Calculated properties

Task: estimate the DFT-PBEsol result for CoNi2Cu (Pmm2, no. 25).
Answer: bulk modulus 211 GPa

Task: estimate the SevenNet-0 (machine-learned potential) result for SnSiGe2O8 (P-1, no. 2).
Answer: bulk modulus 213 GPa

Q: What does DFT-PBE give for GaAlTeO6 (P-421m)?
A: The bulk modulus is 188 GPa.

Q: What does SevenNet-l3i5 (machine-learned potential) give for Sr2CdSi2O7 (P-42_1m, no. 113)?
A: The bulk modulus is 72 GPa.

Q: What does DFT-PBEsol give for SrPtZnGa (R3m, no. 160)?
A: The bulk modulus is 67 GPa.

Q: What does rigid-ion Morse (force field) give for MgZnSn2O6 (R3, no. 146)?
A: The bulk modulus is 149 GPa.

Task: estimate the PET-OMAD-S (machine-learned potential) result for Sn4Si4C5Ge3 (Pm, no. 6).
Answer: bulk modulus 107 GPa

Task: estimate the PET-OMat-S (machine-learned potential) result for Sc4Al3Ru (Im-3m).
Answer: bulk modulus 93 GPa

Q: What does MEAM (force field) give for Mg (Im-3m)?
A: The bulk modulus is 37 GPa.
In experiments on Mg (P63/mmc), the bulk modulus is 35.4 GPa (300 K).

Task: estimate the PET-OMat-S (machine-learned potential) result for CoNiPtSi6 (Imm2).
Answer: bulk modulus 163 GPa

Task: estimate the PET-MAD-S 1.6 (machine-learned potential) result for GeSiP2 (Cm, no. 8).
Answer: bulk modulus 89 GPa

Q: What does EAM (force field) give for Co3AlFe2 (P-3m1)?
A: The bulk modulus is 163 GPa.

Task: estimate the MACE-MPA-0 (machine-learned potential) result for Ga3AlO6 (R3).
Answer: bulk modulus 211 GPa

Q: What does MACE-MPA-0+D3(BJ) (machine-learned potential) give for InGaS2 (P3m1, no. 156)?
A: The bulk modulus is 30 GPa.

Task: estimate the DFT-r2SCAN result for Li3TlTe3 (Pm-3m, no. 221).
Answer: bulk modulus 28 GPa

Task: estimate the PET-OMat-S+D3(BJ) (machine-learned potential) result for ScInGa2Al4P8 (Pm, no. 6).
Answer: bulk modulus 79 GPa